DFT results

Y5Ni2Al3 (Cmcm) by DFT (r2SCAN) → interband part of Im ε(ω) at a photon energy of 0.5 eV 61, interband part of Im ε(ω) at a photon energy of 0.75 eV 50, interband part of Im ε(ω) at a photon energy of 1 eV 34, interband part of Im ε(ω) at a photon energy of 1.25 eV 30, interband part of Im ε(ω) at a photon energy of 1.5 eV 21, interband part of Im ε(ω) at a photon energy of 2 eV 16
Li3Mn2(HP2O7)(P2O7) (P1) by r²SCAN+U → effective mass of electrons 0.65 m_e
CaGeN2 (Pna21) by r²SCAN shifted to the HSE06 gap → lowest photon energy with direct absorption coefficient α_dir ≥ 1 μm⁻¹ 4.28 eV, calculated blueshift of the absorption onset from the bandgap 0.04 eV, lowest photon energy with direct absorption coefficient α_dir ≥ 10 μm⁻¹ 5.05 eV, direct optical absorption coefficient α at λ = 589 nm 0.00 per μm, photovoltaic efficiency limit of a 0.5 μm film from direct optical transitions 0.0 %
C5H11Cl2N3 (P21) by r²SCAN+rVV10 → avg. Bader charge (C) 0.45 e, avg. Bader charge (H) 0.29 e, avg. Bader charge (N) -1.29 e, avg. Bader charge (Cl) -0.78 e
ZrTiSe (P4/nmm) by DFT (r2SCAN) → formation energy per atom -1.0 eV per atom
WRuAl (Cmcm) by DFT (r2SCAN) → Fermi-level density of states 0.38 per eV per atom
Y2Sc2BCl5 (C2/m) by DFT (r2SCAN) → real permittivity ε′ at 633 nm 5.2, imaginary part of the dielectric function at 633 nm 7.0
Sr2LaSe3 (C2/m) by r²SCAN+rVV10 → interband part of Im ε(ω) at a photon energy of 3 eV 0.39, interband part of Im ε(ω) at a photon energy of 5 eV 6.2